Compound, Space group, System, Method, Remark, Electron affinity [eV], measured
SnZrS4, P2/m, "atomically thin sheet, 1-layer", PBE, -, 6.28, -
Cs2O, R-3m, "(11-20) surface, 10.6 Å film", PBE, -, 1.57, Cs2O (R-3m): electron affinity = 0.6 eV (approximate)
Zr4N4Cl3Br, -, sheet, PBE, doubtful, 4.77, -
Zn4CdSTe4 (100) surface, Imm2, d_slab = 4.3 Å, PBE, -, 3.24, -
Zn2MgS2Se (100) surface, I-4m2, d_slab = 6.0 Å, HSE06@PBE, -, 3.33, -
Al2GaP3 (100) surface, I-4m2, d_slab = 3.9 Å, PBE+D3, -, 3.47, -
Pb2SeTe (11-20) surface, R-3m, d_slab = 9.0 Å, PBE, -, 3.76, -
Al2AsSb (11-20) surface, R3m, d_slab = 6.3 Å, PBEsol, -, 4.97, -
AlGaTe2, P3m1, "atomically thin sheet, 2 ML", HSE06@PBE, doubtful, 3.28, -
In2NAs (11-20) surface, P3m1, d_slab = 3.9 Å, revPBE, -, 3.25, -
PtNa2H6 (110) surface, Fm-3m, d_slab = 10.2 Å, HSE06@PBE, -, 2.27, -
InN (11-20) surface, -, d_slab = 3.5 Å, PBEsol, -, 4.45, InN (P63mc): electron affinity = 5.8 eV (approximate)